First-principles data

orthorhombic indium(I) bromide (space group Cmcm) by GGA-PBE => formation energy per atom -0.7 eV atom⁻¹ [observed: formation enthalpy = -41.9 kcal/mol, or -0.908 eV/atom (298 K)]
orthorhombic Li3Co3Cr2O8 (space group F222) by r²SCAN+U => formation energy per atom -1.9 eV atom⁻¹
tetragonal AgAl5Se8 (space group P-42m) by r2SCAN meta-GGA => formation energy per atom -0.9 eV atom⁻¹
rhombohedral LiLuO2 (space group R-3m) by HSE06 hybrid DFT => formation energy per atom -2.9 eV atom⁻¹
TaRuSb (space group F-43m) by r²SCAN+rVV10 => formation energy per atom -0.5 eV atom⁻¹
orthorhombic Sc2CF2 (space group Cmce) by r²SCAN+rVV10 => formation energy per atom -2.7 eV atom⁻¹
tetragonal Na2Li5O2Cl3 (space group I4/mmm) by r2SCAN meta-GGA => formation energy per atom -2.0 eV atom⁻¹
monoclinic LuB3O6 (space group P2_1) by GGA-PBE => formation energy per atom -2.6 eV atom⁻¹